Simulation summary

BaSrPdSi (space group R3m); DFT-HSE06; electronic density of states near the Fermi level (within about 0.2 eV): 0.536 states/eV per atom